First-principles data

DFT (r2SCAN) run on Y2Co2B2C (space group C2/m) finished: C 2p-band center vs. EF (occupied states) = -4.21 eV
DFT (r2SCAN) run on tetragonal copper manganese arsenide finished: Fermi-level density of states = 0.13 per eV per atom